Computed values

Ge1 Si1 Sn1 (P-3m1)
functional: PBEsol
D(E) averaged from about 0.4 eV below to about 0.4 eV above EF: 0.254 states/eV per atom

Al1 O4 V1 Zn1 (Imma), substitutional titanium impurity at the vanadium site (Ti_V), on 1 of 4 sublattice sites
functional: r²SCAN
D(E) averaged from about 0.4 eV below to about 0.4 eV above EF: 0.177 states/eV per atom
spin polarization ratio near the Fermi energy: 98.59 %
M_tot per cell: 7 μB
largest on-site spin moment: 1.853 μB

B5 Nb1 Zr5 (C2/m)
functional: HSE06
D(E) averaged from about 0.4 eV below to about 0.4 eV above EF: 0.364 states/eV per atom

Al2 Ti3 W1 (P4/mmm), neutral helium interstitial defect (Heᵢ), periodic cell with 24 atoms
functional: r²SCAN
D(E) averaged from about 0.4 eV below to about 0.4 eV above EF: 0.649 states/eV per atom

Al4 La1 Rh1 Si2 (P4/mmm), substitutional tin impurity at the aluminum site (Sn_Al), on 1 of 16 sublattice sites
functional: PBEsol
D(E) averaged from about 0.4 eV below to about 0.4 eV above EF: 0.317 states/eV per atom

Ga1 Si2 Ti5 (I4/mcm), neutral gallium-site vacancy (V_Ga), periodic cell with 32 atoms
functional: HSEsol
D(E) averaged from about 0.4 eV below to about 0.4 eV above EF: 0.801 states/eV per atom

D03 Fe₃Ga (Fm-3m), substitutional titanium impurity at the gallium site (Ti_Ga), on 1 of 8 sublattice sites
functional: PBEsol
remark: doubtful
D(E) averaged from about 0.4 eV below to about 0.4 eV above EF: 0.951 states/eV per atom
spin polarization ratio near the Fermi energy: -23.47 %
M_tot per cell: 46.12 μB
largest on-site spin moment: 2.479 μB

MnFe9Co2 (P4/mmm)
functional: r²SCAN
D(E) averaged from about 0.4 eV below to about 0.4 eV above EF: 0.612 states/eV per atom
spin polarization ratio near the Fermi energy: -54.55 %
largest on-site spin moment: 3.444 μB

Se5 V1, substitutional molybdenum impurity at the vanadium site (Mo_V) in a sheet, on 1 of 6 sublattice sites
functional: r2SCAN+D3(BJ)
remark: doubtful
D(E) averaged from about 0.4 eV below to about 0.4 eV above EF: 0.318 states/eV per atom

CsCl-type LaIn (Pm-3m), neutral La vacancy, 32-atom cell
functional: PBEsol
D(E) averaged from about 0.4 eV below to about 0.4 eV above EF: 0.799 states/eV per atom

Pd1 Se6 Ta2 (C2/m), neutral palladium-site vacancy (V_Pd), periodic cell with 45 atoms
functional: vdW-DF-C09
D(E) averaged from about 0.4 eV below to about 0.4 eV above EF: 0.277 states/eV per atom

Ga1 Ni1 Ta1 (P31m), substitutional tin impurity at the gallium site (Sn_Ga), on 1 of 9 sublattice sites
functional: HISS
D(E) averaged from about 0.4 eV below to about 0.4 eV above EF: 0.322 states/eV per atom